First-principles data

## α-cristobalite SiO2(101) with 4.9 single silanols per nm², reaction Ge-O-H* + Hf(NMe2)4 → Ge-O-Hf(NMe2)3* + HNMe2 (next cycle's ligand exchange; following O-H* + GeCl4 → O-GeCl3* + HCl and then O-GeCl3* + H2O → O-GeCl2(OH)* + HCl and then O-GeCl2(OH)* + H2O → O-GeCl(OH)2* + HCl and then O-GeCl(OH)2* + H2O → O-Ge(OH)3* + HCl; the grafted Ge is bonded to one O of the surface), 1.63 nm² cell
rev-vdW-DF2//r²SCAN+rVV10 results
remark: not checked against measurements
adsorption energy before reaction (negative if bound): -1.37 eV
reaction energy for the lowest-energy site found, between separated reactants and separated products: -1.29 eV
reaction energy excluding product desorption (separated reactants to adsorbed products): -1.19 eV